Simulation summary

| formula | case | method | remark | result |
|---|---|---|---|---|
| bare Cu(100) | ordered monolayer of the amine C18H39N (R-NH2 → RNH2*, R = octadecyl), 5.26 molecules per nm², 2 per cell | rev-vdW-DF2 | not checked against measurements | work function of the uncoated surface 4.82 eV |
| Pca2₁ ZrO2 with 6.25% Y on cation sites, compensated by vacancies on 1.56% of O sites | (111) layer strained biaxially by +1%, random alloy modelled by a single Zr30Y2O63 SQS, no domain walls, long axis as 1 and polarization direction as 3, fluorite taken as the nonpolar reference | r2SCAN+rVV10 | - | clamped-ion piezoelectric constant e33 0.60 C/m²; internal-strain part of the piezoelectric constant e33 -1.93 C/m²; clamped-ion elastic constant C33 408 GPa |
| elementary step SiCl2CH3(ad) → CH3(ad) + SiCl2(ad) on TiSi(210) terminated by Si atoms (axis order b < c < a) | - | rev-vdW-DF2 | not checked against measurements | reaction energy (each species adsorbed separately) 0.68 eV |
| non-crystalline InGaZnO4 formed by cooling at 270 kelvin per picosecond | O atom (bonded to 2 In and 2 Zn; 3.20 Å from the defect) at an O vacancy (charge +2; the missing O was bonded to 1 In and 2 Ga; nearest metals Ga at 2.1 Å, In at 2.2 Å, Ga at 2.4 Å, Zn at 3.0 Å and Ga at 3.0 Å) | DFT (r2SCAN) | not checked against measurements; a learned potential made the glass; includes a lasting rearrangement of the glass; without the cell's charged background, about 0.2 eV higher per unit of positive charge; with the core hole its sign may differ | initial-state O 1s binding-energy shift (relative to its element's mean in the defect-free film) -0.05 eV; initial-state O 1s binding-energy shift (relative to the same atom without the defect) -0.09 eV |